Calculated properties

PBEsol predicts that Pb at the Sr position (Pb$_{\mathrm{Sr}}$) in Gd$_{2}$O$_{4}$Sr in Fd$\bar{3}$m, No. 227 (1 in 4) has a substitution energy of 3.84 eV. rev-vdW-DF2 gives Sb$_{3}$ScSe$_{4}$Te$_{2}$ in Cm, No. 8 a mean electron effective mass of 0.21 electron masses. SevenNet-l3i5 (machine-learned potential) predicts that the neutral Ar interstitial (Ar$_{\mathrm{i}}$) in Ba$_{3}$CaTe$_{4}$ in P2/c, No. 13 (32-atom cell, from the pure elements) has a formation energy of 0.56 eV. LDA gives a (001) film of Ta5Mo2 (about 14 Å thick ({310} on the underlying cubic axes), with Hf for the outermost Ta) a work function of 3.11 eV. PBEsol gives a neutral vacancy on the I sublattice (V$_{\mathrm{I}}$) in AsIPb$_{2}$ in R3m, No. 160 (28-atom cell, from the pure elements) a formation energy of 2.11 eV. LDA predicts that a neutral vacancy on the Y sublattice (V$_{\mathrm{Y}}$) in LaMg$_{5}$Y$_{2}$ in I4/mmm, No. 139 (40-atom cell) (remark: doubtful: the average over energy may be far from the value at the Fermi level itself, and can even change the other way) has a density of states within about 0.4 eV of the Fermi level of 0.842 states/eV per atom. HSE06 predicts that Sn at the Ga position (Sn$_{\mathrm{Ga}}$) in GaSi$_{2}$Ta$_{5}$ in Fmmm, No. 69 (1 in 4) has a density of states within about 0.4 eV of the Fermi level of 0.234 states/eV per atom. r2SCAN predicts that BaIn$_{3}$Zn (100) in I4mm, No. 107 (9.4 Å film) has a calculated band gap of 0.00 eV.